{"formula": "bare RuAl(110)", "case": "surface Ru atom (bonded to 6 Al and 4 Ru, and to C of the adsorbate; 0.1 Å above the adsorbate-free surface's top heavy atom; one of 2 alike) beside reacted Mo(CO)6 (split into C5MoO5 (on Al and Ru) and CO (on Al and Ru)), coverage 1.00 per nm²", "xc": "r2SCAN+rVV10", "remark": "other products may be lower", "minimum bond distance r_min(Ru–Al) [Å]": 2.55, "largest bond length d(Ru–Al) [Å]": 2.66, "lower end of the Ru–Ru bond-length range [Å]": 2.91, "length of the longest ruthenium–ruthenium bond [Å]": 3.07, "Ru–C bond length to the adsorbate [Å]": 2.13}